Within PET-OMat-S (machine-learned potential), Co2Ni4AlGe5 (I4/mmm, No. 139) is found to have a formation energy per atom of -0.14 eV/atom.
Within DFT (LDA), Ca4Au (Pm-3m, No. 221) is found to have a formation energy per atom of -0.31 eV/atom.